Computed values

With r2SCAN, we obtain for Sr on Hf's site next to interstitial Li in monoclinic HfO2 in P21/c (net spin 1 μB at charge 0 and 0 μB at charge -1, in a metastable form at charge -1) (remark: one charge is never the lowest (negative U); the host also self-traps holes; such energies were too low in their lab check) an E_opt (vertical), hole photoionization to the valence band from charge 0 of 1.77 eV.